Simulation summary

Formula & Case & Theory & Remark & Result \\
\hline
amorphous In-Ga oxide (In:Ga = 2:1) & O atom (bonded to 2 In and 1 Ga; 2.74 Å from the defect) at an O vacancy with one H 4.4 Å away (charge +1; as H on metal; the missing O was bonded to 1 In and 2 Ga; the metals nearest to the vacant site are Ga at 2.1 Å, Ga at 2.5 Å, In at 2.7 Å, In at 3.1 Å and Ga at 3.2 Å) & LAK on r2SCAN geometries & such values missed their lab check; a learned potential made the glass & C_Q(¹⁷O) 5.31 MHz \\
amorphous In-Ga-O with In:Ga = 1:5 & O atom (bonded to 3 Ga; 3.38 Å from the defect) at an O vacancy (charge 0; the missing O was bonded to 4 Ga; nearest metals Ga at 1.5 Å, Ga at 2.0 Å, Ga at 2.3 Å, Ga at 2.4 Å and Ga at 3.3 Å) & r²SCAN & such values missed their lab check; a learned potential made the glass & C_Q(¹⁷O) 5.03 MHz; asymmetry parameter of the nuclear quadrupole interaction 0.24 \\
amorphous Ga-Zn-O with Ga:Zn = 1:1 & O atom (bonded to 3 Ga and 1 Zn; to 2 Ga and 2 Zn without the defect; 2.28 Å from the defect) at an O vacancy (charge +2; the missing O was bonded to 2 Ga and 1 Zn; nearest metals Ga at 2.0 Å, Ga at 2.1 Å, Zn at 2.1 Å, Ga at 2.2 Å and Ga at 3.2 Å) & LAK on r2SCAN geometries & such values missed their lab check; a learned potential made the glass; includes a lasting rearrangement of the glass; the sign means little, as η is near 1 & C_Q(¹⁷O) -3.14 MHz \\